{"formula": "O vacancy near the interface of monoclinic-phase HfO2(001) on an amorphous SiO2 layer", "case": "2.5 Å into monoclinic HfO2 from interface 1, site bonded to 4 Hf", "xc": "r2SCAN", "remark": "one site in one model; a metastable level in HSE06; the same calculation in HSE06 missed its lab check", "trap energy above the monoclinic HfO2 valence band, +2/+1 transition [eV]": 2.81, "trap energy above the monoclinic HfO2 valence band, +1/0 transition [eV]": 2.75}